Task: estimate the r²SCAN+rVV10 result for Ca2AsBr (R-3m).
Answer: volume 27.8 Å³/atom

Q: What does DFT-r2SCAN give for NiAs-type BiRh (P63/mmc, #194)?
A: The bulk modulus is 128 GPa.

Q: What does an optimally tuned hybrid (PBE-based, with a spin-orbit correction) give for Rb2TiBr6 (Fm-3m)?
A: The computed excess of the least direct gap over the band gap, by the optimally tuned hybrid is 0.03 eV.

Task: estimate the DFT-HSE06 result for BiSr2Cl (R-3m, #166).
Answer: computed least direct gap 1.15 eV

Q: What does r²SCAN+rVV10 give for vacancy-ordered double perovskite cesium tin(IV) chloride (Fm-3m, #225)?
A: The formation energy is -1.88 eV/atom.

Task: estimate the DD-r²SCANH with spin-orbit coupling result for LiBiSe2 (R-3m).
Answer: excess of the least direct gap over the band gap by DD-r2SCANH 0.00 eV

Q: What does DFT-r2SCAN give for inverse Heusler Mn2CoSi (F-43m)?
A: The largest atomic moment is 3.08 μB, the magnetisation is 0.78 T and the size of the spin polarisation at Fermi level is 100 %.

Q: What does DFT-r2SCAN give for Mg2PN3 (Cmc21)?
A: The density is 3.12 g/cm³, the energy above competing phases is -244 meV/atom and the cohesive energy is 4.65 eV/atom.

Q: What does r²SCAN+rVV10 give for ZrRb2Br6 (Fm-3m, #225)?
A: The density is 4.14 g/cm³, the energy above competing phases is -78 meV/atom and the cohesive energy is 3.70 eV/atom.

Task: estimate the DFT-r2SCAN result for AlRh5Ti2 (Pbam, #55).
Answer: density 9.49 g/cm³, energy above competing phases -29 meV/atom, cohesive energy 5.93 eV/atom and states at Fermi level 0.54 per eV per atom

Task: estimate the DFT-HSE06 result for BiCa2Cl (R-3m, #166).
Answer: computed least direct gap 0.97 eV

Q: What does DD-RSH-CAM with spin-orbit coupling give for silver tetraiodozincate (Ag2ZnI4) (I-42m, #121)?
A: The computed band gap is 4.08 eV.